According to DFT (r2SCAN), a configurationally random alloy of Ni<sub>x</sub>Rh<sub>1−x</sub>Al (x = 0.733) (Pm-3m) has a mixing enthalpy of 26.2 meV per atom, an alloy interaction parameter of 0.268 eV per shared site, a ρ of 6.63 g/cm³ and a volume expansion relative to Vegard's rule of 0.7 %. At the DFT (r2SCAN) level, a random alloy of Zn0.625Mg0.375GeP2 (I-42d) shows a mixing enthalpy of 10.6 meV per atom, an alloy interaction parameter of 0.181 eV per shared site, a ρ of 3.70 g/cm³ and a volume expansion relative to Vegard's rule of 0.0 %. At the DFT (r2SCAN) level, a configurationally random alloy of RuSi<sub>1−x</sub>Zr<sub>x</sub> (x = 0.267) (Pm-3m) shows a mixing enthalpy of 0.8 meV per atom, an alloy interaction parameter of 0.008 eV per shared site, a ρ of 8.88 g/cm³ and a volume expansion relative to Vegard's rule of 0.6 %. At the DFT (r2SCAN) level, a configurationally random alloy of Cu<sub>2</sub>CdSiSe<sub>3.583</sub>S<sub>0.417</sub> (Pmn2<sub>1</sub>) shows a mixing enthalpy of 2.5 meV per atom, an alloy interaction parameter of 0.053 eV per shared site, a ρ of 5.31 g/cm³ and a volume expansion relative to Vegard's rule of 0.0 %. At the DFT (r2SCAN) level, a random alloy of Y0.65Sc0.35VO4 (I41/a) shows a mixing enthalpy of 8.3 meV per atom, an alloy interaction parameter of 0.220 eV per shared site, a ρ of 4.61 g/cm³ and a volume expansion relative to Vegard's rule of 0.1 %. At the DFT (r2SCAN) level, a configurationally random alloy of SrHf<sub>x</sub>Sn<sub>1−x</sub>O<sub>3</sub> (x = 0.125) (I4/mcm) (remark: The cell didn't keep the structure that is given, since the atoms of one kind of site moved 0.32 Å together, so its values are those of a distorted form) shows a mixing enthalpy of -6.7 meV per atom, an alloy interaction parameter of -0.305 eV per shared site, a ρ of 6.53 g/cm³ and a volume expansion relative to Vegard's rule of 0.1 %. According to DFT (r2SCAN), a random alloy of Ti3Ga0.5Ge0.5C2 (P63/mmc) has a mixing enthalpy of -9.7 meV per atom, an alloy interaction parameter of -0.232 eV per shared site, a ρ of 5.35 g/cm³ and a volume expansion relative to Vegard's rule of -0.1 %. According to r2SCAN+rVV10, a configurationally random alloy of ZrSe<sub>2.667</sub>S<sub>0.333</sub> (P2<sub>1</sub>/m) has a mixing enthalpy of 5.3 meV per atom, an alloy interaction parameter of 0.071 eV per shared site, a ρ of 5.45 g/cm³ and a volume expansion relative to Vegard's rule of 0.4 %. At the r2SCAN+rVV10 level, a random alloy of Sb0.25Bi0.75 (R-3m) shows a mixing enthalpy of 2.8 meV per atom, an alloy interaction parameter of 0.015 eV per shared site, a ρ of 9.02 g/cm³ and a volume expansion relative to Vegard's rule of 0.6 %. At the DFT (r2SCAN) level, a configurationally random alloy of Mg<sub>x</sub>Zn<sub>1−x</sub>V<sub>2</sub>O<sub>6</sub> (x = 0.143) (C2/m) shows a mixing enthalpy of 0.2 meV per atom, an alloy interaction parameter of 0.013 eV per shared site, a ρ of 4.26 g/cm³ and a volume expansion relative to Vegard's rule of 0.0 %. According to DFT (r2SCAN), a random alloy of Cu1.5Au0.5O (Pn-3m) has a mixing enthalpy of -6.6 meV per atom, an alloy interaction parameter of -0.053 eV per shared site, a ρ of 8.35 g/cm³ and a volume expansion relative to Vegard's rule of 0.2 %. According to r2SCAN+rVV10, a random alloy of CdSe0.75Te0.25 (P63mc) has a mixing enthalpy of 8.5 meV per atom, an alloy interaction parameter of 0.090 eV per shared site, a ρ of 5.66 g/cm³ and a volume expansion relative to Vegard's rule of -0.2 %.